DFT results

We ran r²SCAN on As₂GdLa₂ (P3̄m1, no. 164) and found that its E_f is -1.36 eV per atom. When NNb₅Rh₃ (P6₃/mcm, no. 193) is calculated with r²SCAN, the total magnetic moment per atom is 0.00 μB/atom. When Ba₅Mn₂O₉ (Imm2, no. 44) is calculated with PBE+U, the theoretical minimum direct band gap is 1.86 eV. We ran r2SCAN+rVV10 on BeBrF (P21/c) and found that its theoretical E_gap is 6.14 eV. We ran r²SCAN on SrNiC2 (Amm2) and found that its mass per unit volume is 5.04 g/cm³, its energy above the convex hull of competing phases is -48 meV/atom and its atomization energy per atom is 5.61 eV per atom. We ran r2SCAN+U on MoO₄P (P4₁22, no. 91) and found that its largest local moment is 1.64 μ_B and its saturation magnetization is 0.00 T. When ThAuAs2 (I4/mmm) is calculated with r²SCAN, the E_f is -0.86 eV per atom. In experiments on IrAl (Pm-3m), the density is 13.709 g/cm³ (X-ray). When B2 IrAl (Pm-3m) is calculated with r²SCAN, the mass per unit volume is 13.58 g/cm³, the atomization energy per atom is 6.40 eV per atom and the DOS(E_F) is 0.18 per eV per atom. When Li₅NiO₄ (C2/m, no. 12) is calculated with r²SCAN, the E_f is -1.74 eV per atom. When AlPt₂Y (Fm3̄m, no. 225) is calculated with GGA-PBE, the average volume per atom is 18.2 Å³/atom. When CaGeMn (P4/nmm, no. 129) is calculated with r2SCAN+rVV10, the total magnetic moment per atom is 0.00 μB/atom. We ran r²SCAN on Al₃Ca₂Mn₅ (I4/mmm, no. 139) and found that its magnetisation μ₀M with spins free to rotate is 0.44 T and its energy of the FM state above the lowest magnetic order (collinear or noncollinear) is 120 meV per magnetic atom. When Pt₂Rb₃S₁₀Sc₃ (C2/m, no. 12) is calculated with r2SCAN+rVV10, the average volume per atom is 24.8 Å³/atom. When HfLi₂O₅V₂ (P1̄, no. 2) is calculated with r²SCAN, the total magnetic moment per atom is 0.00 μB/atom. We ran r²SCAN on Nb₃S₄ (P6₃/m, no. 176) and found that its mass per unit volume is 4.95 g/cm³, its energy above the convex hull of competing phases is -65 meV/atom, its atomization energy per atom is 5.75 eV per atom and its DOS(E_F) is 0.48 per eV per atom. We ran r2SCAN+rVV10 on BiCaNa (P6̄2m, no. 189) and found that its E_f is -0.84 eV per atom. When kesterite Ag₂MnSe₄Sn is calculated with r²SCAN, the average volume per atom is 27.1 Å³/atom. We ran HSE on BClMg₂N₂ (C2/m, no. 12) and found that its theoretical minimum direct band gap is 4.51 eV. When CaFe₁₁O₁₆ (P1, no. 1) is calculated with r2SCAN+U, the E_f is -1.75 eV per atom. We ran scattering in proportion to the density of states in r2SCAN with spin-orbit coupling on Au₃La₃Sb₄ (I4̄3d, no. 220) (temperature: 300, doping: 20) and found that its thermopower at room temperature for electron doping of 10²⁰ cm⁻³ in the DOS scattering model is -34 uV/K and its p-type Seebeck coefficient S (10²⁰ cm⁻³, 300 K, DOS-proportional scattering) is 162 uV/K. We ran r²SCAN on AgKLa₂Se₄ (R3̄m, no. 166) and found that its mass per unit volume is 5.26 g/cm³, its energy above the convex hull of competing phases is 39 meV/atom and its atomization energy per atom is 4.49 eV per atom. We ran r2SCAN+rVV10 on Ni₃Rb₂Se₄ (Fddd, no. 70) and found that its theoretical minimum direct band gap is 0.85 eV. When F₆NiTi (R3̄, no. 148) is calculated with r2SCAN+rVV10, the average volume per atom is 11.9 Å³/atom. When BaPa2O6 (P4/mmm) is calculated with r2SCAN, of the electrons alone, at long wavelengths, the refr. index is 2.057 and the linear birefringence is 0.033.